{"formula": "ZnGaAlSe3Te", "sg": "P1", "xc": "r2SCAN meta-GGA", "harmonic mean of the directional hole effective masses [m_0]": 0.370}
{"formula": "CsH2P", "sg": "No. 8", "xc": "r2SCAN+D3(BJ)", "calculated minimum direct energy gap [eV]": 2.235}
{"formula": "Cu5Al", "sg": "P-62m", "xc": "DFT (PBEsol)", "formation enthalpy [eV/atom]": -0.14}
{"formula": "Al4Rh", "sg": "No. 166", "xc": "SevenNet-l3i5 (machine-learned potential)", "formation enthalpy [eV/atom]": -0.31}
{"formula": "TaAl2", "sg": "P4/mmm", "xc": "r2SCAN+SOC", "average volume per atom [Å³/atom]": 21.1}
{"formula": "NiAu2ScB", "sg": "No. 123", "xc": "SevenNet-0 (machine-learned potential)", "remark": "without LO-TO splitting", "maximum zone-center phonon frequency (no LO-TO splitting) [cm⁻¹]": 593}
{"formula": "C4Nb5Mo3", "sg": "No. 8", "xc": "PET-MAD-S 1.6 (machine-learned potential)", "average volume per atom [Å³/atom]": 13.5}
{"formula": "SnHf2SSe5", "sg": "No. 8", "case": "+1% axial strain in the [010] direction", "xc": "HSE06+D3(BJ)", "average volume per atom [Å³/atom]": 24.1}
{"formula": "Au2RbK2CsP2", "sg": "No. 6", "case": "ε_biax = +1% in the (001) plane", "xc": "DFT (PBEsol)", "lowest Γ-point phonon frequency excluding acoustic modes (imaginary reported as negative) [cm⁻¹]": 37.58}
{"formula": "ZnAg3V2", "sg": "No. 123", "xc": "optB88-vdW", "remark": "not the ground state; doubtful", "calculated VBM–CBM gap [eV]": 0.00}
{"formula": "Ga5AlP4Sb2", "sg": "Pmm2", "xc": "MACE-MPA-0 (machine-learned potential)", "shear modulus (VRH average) [GPa]": 36.11, "modulus of elasticity (Hill average) [GPa]": 92.52, "Poisson's ratio (Voigt–Reuss–Hill average)": 0.281, "empirical-model Hv [GPa]": 5.452, "polycrystalline longitudinal sound velocity [km/s]": 5.199, "transverse wave speed c_T in a polycrystalline solid [km/s]": 2.869}
{"formula": "Al2GaLu2N5", "sg": "No. 119", "xc": "PET-OMAD-S+D3(BJ) (machine-learned potential)", "formation enthalpy [eV/atom]": -1.22}